DFT results

| formula | system | method | remark | mean length of the B-O bonds to the surface [Å] | mean Bader charge of a molecule's largest adsorbed fragment [e] | change in the cell's dipole moment from the uninhibited surface (positive if its positive end points outward) [e Å] |
|---|---|---|---|---|---|---|
| OH-terminated amorphous SiO2 (4.1 OH nm⁻²) | full inhibitor layer of pinacolborane (bound by HBpin + H* → BC6H12O2* + H2), 1.45 nm² supercell, coverage of 2.8 molecules/nm² | r²SCAN+rVV10 | one patch of a glass that a learned potential made; sensitive to the site; the slab has a lower form; this layer may not form | 1.36 | 0.82 | 0.96 |